Computed values

PBEsol on r2SCAN+rVV10 geometries run on CaTiO₃ perovskite with 4 Ca→K and 4 Ti→Ta substitutions per 8 formula units, P1, one SQS, σ_ij = 0, pseudocubic frame with a ≤ b ≤ c (remark: not checked against measurements) finished: mean Born effective charge Z*_aa of Ca = 2.49 e, mean calcium dynamical effective charge along the b axis = 2.58 e, average Born effective charge of Ca along the c axis = 2.43 e, mean Born effective charge Z*_aa of K = 1.17 e, mean potassium dynamical effective charge along the b axis = 1.12 e, average Born effective charge of K along the c axis = 1.20 e
PBEsol on r2SCAN+rVV10 geometries run on La/K co-doped perovskite CaTiO₃ (1 La_Ca + 1 K_Ca per 8 f.u.), lowest arrangement found, stress-free, space group R3, pseudocubic axes a ≤ b ≤ c (remark: not checked against measurements) finished: mean Born effective charge Z*_aa of Ca = 2.54 e, mean calcium dynamical effective charge along the b axis = 2.54 e, average Born effective charge of Ca along the c axis = 2.54 e, mean Born effective charge Z*_aa of La = 4.14 e, mean lanthanum dynamical effective charge along the b axis = 4.14 e, average Born effective charge of La along the c axis = 4.14 e
PBEsol on r2SCAN+rVV10 geometries run on perovskite CaTiO₃:Sr,Hf (4 Sr_Ca + 4 Hf_Ti per 8 f.u.), P1, one SQS, σ_ij = 0, pseudocubic frame with a ≤ b ≤ c (remark: not checked against measurements) finished: mean Born effective charge Z*_aa of Ca = 2.56 e, mean calcium dynamical effective charge along the b axis = 2.55 e, average Born effective charge of Ca along the c axis = 2.42 e, mean Born effective charge Z*_aa of Sr = 2.46 e, mean strontium dynamical effective charge along the b axis = 2.49 e, average Born effective charge of Sr along the c axis = 2.65 e